{"compound": "NbW2CN2", "space_group": "P-6m2", "system": "Ta substituting for W, under -2.4% of biaxial strain in the (0001) plane (on the ordered crystal's own axes), 1 in 8", "method": "PET-MAD-S 1.6 (machine-learned potential)", "substitution energy E_sub [eV]": -1.64}
{"compound": "willemite-II Si3N4", "space_group": "I-43d", "system": "B substituting for Si, 1 in 12", "method": "WC", "remark": "doubtful: it includes the strain energy of another functional's geometry", "substitution energy E_sub [eV]": 2.39}